Calculated properties

## Cs2SnCl4 (I4/mmm)
BSE on r2SCAN results
Cl K-edge XLD: 0.25 Mb
E_CBM − E_peak for the first Cl K-edge XANES peak (BSE): 0.8 eV

## (ClF2)(BF4) (Amm2)
BSE on r2SCAN results
Cl K-edge XLD: 2.05 Mb
E_CBM − E_peak for the first Cl K-edge XANES peak (BSE): 6.9 eV